Compound & Space group & Method & Remark & Formation energy [eV/atom] \\
\hline
Zr2InC & R3m & DFT (LDA) & doubtful: it includes the strain energy of another functional's geometry & -0.76 \\
ZnSc2In & Cmcm, no. 63 & DFT-r2SCAN & - & -0.47 \\
HfCuGaAl & Pmmm, no. 47 & DFT (LDA) & - & -0.41 \\
Ba4S3Te & Pmmm & DFT-HSE06 & - & -2.21 \\